Simulation summary

We ran HSE on Y2Se3 (space group C2/m) (-1.5% biaxial strain in the (001) plane) and found that its computed energy band gap is 2.0 eV.

We ran DFT-LDA on SrCaO2 (space group R-3m) and found that its computed energy band gap is 3.2 eV.

We ran HSE on orthorhombic BeRbCl3 (space group Cmc2_1) and found that its computed energy band gap is 6.7 eV.

When Hg2Al3GaSe4 (space group Cm) is calculated with GW (G₀W₀@PBEsol) (remark: doubtful: the cells may differ in a second way, such as a distortion that only some of them made, so their differences needn't come from the stated change), the computed energy band gap is 1.9 eV.